Calculated properties

## La on Al's site in a stack of amorphous Al2O3 between W(110) electrodes with 6.2 more O per nm², 2.9 Å from the electrode's outer plane at interface 1, at a site bonded to 4 O, 8.8×10¹³ per cm²
LAK results
remark: one site in one model; includes a wider rearrangement of the stack; not checked against measurements
formation energy at the electrode's Fermi level (against double hcp La and fcc Al): 0.38 eV

## F_O in the TiN(001)/a-ZrO2/TiN(001) stack with 5.2 excess O per nm², distance to the outermost electrode plane 1.9 Å, interface 1, neighbours: 1 Ti, 2 Zr, sheet density 8.6×10¹³ cm⁻²
r2SCAN results
remark: one site in one model; not checked against measurements
formation energy at the electrode's Fermi level (against F2 molecules and O2 molecules): -0.38 eV